First-principles data

1. Mg3TaN4 (I4/mmm): r²SCAN enthalpy of formation -1.02 eV/atom